W6ZnSiSe6 (space group P-6), at 9 GPa; DFT-r2SCAN; D(E) averaged from about 0.4 eV below to about 0.4 eV above E_F 0.269 states/eV per atom
Zr2Fe3Ge (space group P6_3/mmc), spins ferromagnetic; DFT-PBE; D(E) averaged from about 0.4 eV below to about 0.4 eV above E_F 0.654 states/eV per atom; spin polarization ratio near the Fermi energy -8.82 %; maximum local spin moment 1.702 Bohr magnetons
FePt2Cu (space group Pmmm), +2% uniaxial strain along [010]; DFT-PBEsol; D(E) averaged from about 0.4 eV below to about 0.4 eV above E_F 0.736 states/eV per atom; maximum local spin moment 3.080 Bohr magnetons; strain-induced change in total energy 2.766 meV per atom; uniaxial stress (tension positive) 3.341 GPa
ferroferric oxide (space group F-43m); DFT-PBE; D(E) averaged from about 0.4 eV below to about 0.4 eV above E_F 0.629 states/eV per atom; spin polarization ratio near the Fermi energy -50.84 %; maximum local spin moment 3.417 Bohr magnetons [measured: Fe3O4 (Fd-3m): ordered moment = 3.7 μB (powder, for Fe, 298 K, B (octahedral) site, room temperature uncertain)]
In3Al3P3Sb2As (space group Pmm2); PBE+D4; D(E) averaged from about 0.4 eV below to about 0.4 eV above E_F 0.037 states/eV per atom
Ta3AlC2 (space group P6_3/mmc), +3% uniaxial strain along [0001]; DFT-PBE; D(E) averaged from about 0.4 eV below to about 0.4 eV above E_F 0.174 states/eV per atom
Ti6AlSiC4 (space group P-6m2); DFT-r2SCAN (remark: doubtful: the average over energy may be far from the value at the Fermi level itself, and can even change the other way); D(E) averaged from about 0.4 eV below to about 0.4 eV above E_F 0.301 states/eV per atom
V4Ni4GeSi3 (space group Pm); DFT-r2SCAN; D(E) averaged from about 0.4 eV below to about 0.4 eV above E_F 0.747 states/eV per atom
LuFe6Ge3Si3 (space group P-6m2), +2.4% uniaxial strain along [0001]; vdW-DF-C09; D(E) averaged from about 0.4 eV below to about 0.4 eV above E_F 0.786 states/eV per atom; spin polarization ratio near the Fermi energy -40.68 %; maximum local spin moment 1.337 Bohr magnetons
TiMo2C3 (space group P-6m2), +4.5% biaxial strain in the (0001) plane, other dimensions held; DFT-PBEsol; D(E) averaged from about 0.4 eV below to about 0.4 eV above E_F 0.495 states/eV per atom
TaW3S7Se (space group P3m1), +3% biaxial strain in the (0001) plane; revTPSS; D(E) averaged from about 0.4 eV below to about 0.4 eV above E_F 0.179 states/eV per atom
ordered Zr0.25Ti0.75S2 (space group C222); DFT-r2SCAN; D(E) averaged from about 0.4 eV below to about 0.4 eV above E_F 0.128 states/eV per atom
NbMoS3Se (space group P3m1), at 1.5 GPa; DFT (LDA); D(E) averaged from about 0.4 eV below to about 0.4 eV above E_F 0.363 states/eV per atom
GaWN2 (space group P6_3/mmc), on the lattice of FeWN2; DFT-PBEsol; D(E) averaged from about 0.4 eV below to about 0.4 eV above E_F 0.351 states/eV per atom
Mo6C5 (space group C2/m); DFT-PBE; D(E) averaged from about 0.4 eV below to about 0.4 eV above E_F 0.601 states/eV per atom
TaWReAsP2 (space group Cm); SCAN; D(E) averaged from about 0.4 eV below to about 0.4 eV above E_F 0.463 states/eV per atom
Ni7Al2Pb2 (space group P-6m2), on the lattice of Ni7Al2Ge2; DFT-r2SCAN; D(E) averaged from about 0.4 eV below to about 0.4 eV above E_F 0.467 states/eV per atom
TiCrAlC (space group P-3m1), P3m1 order with 17% unlike pairs; DFT-r2SCAN; D(E) averaged from about 0.4 eV below to about 0.4 eV above E_F 0.634 states/eV per atom
Co2Ni6Si3Ge (space group P3m1), at 15 GPa; DFT-PBEsol; D(E) averaged from about 0.4 eV below to about 0.4 eV above E_F 0.584 states/eV per atom
La2Cu2ZnSn (space group Pc); optB86b-vdW; D(E) averaged from about 0.4 eV below to about 0.4 eV above E_F 0.739 states/eV per atom
Hf3Mo3CN5 (space group P3m1); DFT (LDA); D(E) averaged from about 0.4 eV below to about 0.4 eV above E_F 0.503 states/eV per atom
Ta8CN7 (space group Pm); DFT-r2SCAN; D(E) averaged from about 0.4 eV below to about 0.4 eV above E_F 0.234 states/eV per atom
Ga3Al3N5Sb (space group P3m1); r2SCAN+D3(BJ); D(E) averaged from about 0.4 eV below to about 0.4 eV above E_F 0.097 states/eV per atom
Bi2Te (space group P-3m1), +1.5% biaxial strain in the (0001) plane, other dimensions held; PBE+D3 (remark: doubtful); D(E) averaged from about 0.4 eV below to about 0.4 eV above E_F 0.568 states/eV per atom